First-principles data

At the HSE06 hybrid DFT level, a tin-for-thallium substitution in cubic Tl2PdF6 (space group Fm-3m) (site fraction 1/8) shows a calculated gap between filled and empty levels of 2.557 eV, a net spin moment of the cell of 1 μB and a largest spin moment on one atom of 0.644 μB.